DFT results

| Formula | System | Functional | Remark | Result |
|---|---|---|---|---|
| substitutional nitrogen impurity (N_O) in amorphous In-Ga-Zn-O of composition In:Ga:Zn = 1:2:1 | at an O site originally bonded to Ga at 1.84 Å, Zn at 1.88 Å, Ga at 1.88 Å | HSE06 | a learned potential made the glass; not checked against measurements, and a related check on crystals missed; the RPA puts such levels lower in energy; one site in one model; may include the glass's own relaxation | (+/-) CTL below the CBM 0.52 eV |
| gaseous Fe(CO)4(NH3) | name: amminetetracarbonyliron | ωB97M-V without VV10//ωB97X-D3(BJ) | - | permanent dipole moment 4.88 D |